DFT results

With HSE06, we obtain for Ge substituting for Y adjacent to an O vacancy (GeY–VO) in bixbyite yttrium oxide (ground-state structure at each charge state q) (remark: not checked against measurements) an algebraically smallest eigenvalue of Pij, the elastic dipole tensor, in the +1 charge state with EF at the valence-band edge (positive if the crystal expands) of -9.4 eV, an intermediate principal component of the defect elastic dipole in charge state +1, Fermi energy at the valence-band maximum, positive for a defect that expands the host of -5.1 eV and a highest principal component of the elastic dipole tensor, P_max (charge state +1, Fermi level at the valence band maximum, positive for expansion of the host) of -2.6 eV.

Calculations on Al substituting for Si adjacent to Cl substituting for C (AlSi–ClC) in 4H-silicon carbide (No. 186) (ground-state structure at each charge state q) with HSE06 (remark: not checked against measurements) yield an algebraically smallest eigenvalue of Pij, the elastic dipole tensor, in the +1 charge state with EF at the valence-band edge (positive if the crystal expands) of 12.6 eV, an intermediate principal component of the defect elastic dipole in charge state +1, Fermi energy at the valence-band maximum, positive for a defect that expands the host of 22.4 eV and a highest principal component of the elastic dipole tensor, P_max (charge state +1, Fermi level at the valence band maximum, positive for expansion of the host) of 24.8 eV.

With HSE06, we obtain for O substituting for N adjacent to a N vacancy (ON–VN) in c-boron nitride (ground-state configuration along the migration path) (remark: the pair may not be bound; a rival form or path lies close; not checked against measurements) an algebraically smallest eigenvalue of Pij, the elastic dipole tensor, in the +2 charge state with EF at the valence-band edge (positive if the crystal expands) of -1.3 eV, an intermediate principal component of the defect elastic dipole in charge state +2, Fermi energy at the valence-band maximum, positive for a defect that expands the host of -0.6 eV and a highest principal component of the elastic dipole tensor, P_max (charge state +2, Fermi level at the valence band maximum, positive for expansion of the host) of 0.3 eV.

With DD-r2SCAN, we obtain for Ge substituting for Al adjacent to Hf substituting for Al (GeAl–HfAl) in wurtzite aluminum nitride (ground-state structure at each charge state q) (remark: not checked against measurements) an algebraically smallest eigenvalue of Pij, the elastic dipole tensor, in the -2 charge state with EF at the valence-band edge (positive if the crystal expands) of 13.4 eV, an intermediate principal component of the defect elastic dipole in charge state -2, Fermi energy at the valence-band maximum, positive for a defect that expands the host of 29.4 eV and a highest principal component of the elastic dipole tensor, P_max (charge state -2, Fermi level at the valence band maximum, positive for expansion of the host) of 32.0 eV.